{"formula": "WMoSe4", "sg": "Cm, monoclinic", "case": "at 2 GPa", "xc": "optPBE-vdW", "remark": "without LO-TO splitting", "highest phonon wavenumber at q = 0 (without LO–TO splitting) [1/cm]": 326}
{"formula": "SnSe", "sg": "P63mc", "xc": "DFT-LDA", "remark": "without LO-TO splitting", "highest phonon wavenumber at q = 0 (without LO–TO splitting) [1/cm]": 209}